Calculated properties

## Ca2Pt5AuAl4 intermetallic in Cmmm
GGA-PBEsol results
distance from gold to the furthest atom in its first coordination sphere: 2.791 Å

## rubidium potassium gold arsenide RbKAuAs in Ama2
r²SCAN results
distance from gold to the furthest atom in its first coordination sphere: 2.504 Å